{"compound": "Sc3NiAl5", "space_group": "P-62m", "system": "(10-10) surface, 17.3 Å film", "method": "hybrid DFT (HSE06)", "mean density of states in a window of roughly ±0.2 eV centred on EF [states/eV per atom]": 0.436}